SevenNet-l3i5 (machine-learned potential) gives cubic WO3 (uniaxially strained by -0.8% along [001]) (remark: without LO-TO splitting) a top optical phonon of 623 cm⁻¹.

PET-MAD-S 1.6 (machine-learned potential) gives KSn3P3 (Pnma, orthorhombic) (remark: without LO-TO splitting) a top optical phonon of 335 cm⁻¹.

PET-MAD-S 1.6 (machine-learned potential) predicts that TiO2-II (Pbcn, orthorhombic) (uniaxially strained by +1% along [001]) (remark: without LO-TO splitting) has a top optical phonon of 796 cm⁻¹. Experiment gives unstrained TiO2 (rutile, P42/mnm) a highest zone-centre phonon of 826 cm⁻¹ (single crystal, B2g mode).

r²SCAN predicts that CdHgCa2S4 (P3m1, trigonal) (remark: without LO-TO splitting) has a top optical phonon of 329 cm⁻¹.